Simulation summary

Compound	Space group	Theory	Density [g/cm³]	Cohesive energy [eV/atom]	States at Fermi level [per eV per atom]
tetragonal H2PtTi2	I4/mmm	r2SCAN	9.39	4.63	0.555